Simulation summary

compound	space group	system	theory	result
rhombohedral Hf₃TiS₈	R-3m	-	r²SCAN+rVV10 and r²SCAN	conduction-band Fröhlich electron–phonon coupling constant 1.70; electron polaron binding energy 56 meV; polaron mass for electrons 0.88 m_e; average energy of the polar longitudinal-optic modes 32 meV
trigonal MgCdTe₂	P3m1	electrons	HSE06 + spin-orbit coupling	peak relaxation-time-normalized power factor at 300 K 1.5 ×10¹⁰ W/(m K² s); peak relaxation-time-normalized power factor at 600 K 4.1 ×10¹⁰ W/(m K² s); peak relaxation-time-normalized power factor at 900 K 7.4 ×10¹⁰ W/(m K² s)